DFT results

| Crystal | System | Theory | Remark | EB(W 4f7/2) (EF = 0, calibrated to one experimental line) [eV] | W 4f7/2 relative binding energy (substrate line set to zero) [eV] |
|---|---|---|---|---|---|
| clean W(110) | surface W atom (bonded to 10 W, and to Si of the adsorbate; level with the adsorbate-free surface's top heavy atom) beside reacted Si(nPr)(OMe)3 (split into C5H13O2Si (on W) and CH3O (on W)), adsorbate coverage of 0.67 per nm² | PBEsol ΔSCF on r²SCAN+rVV10 geometries | its lab check passed, but had no case like this; other products may be lower | 30.92 | -0.47 |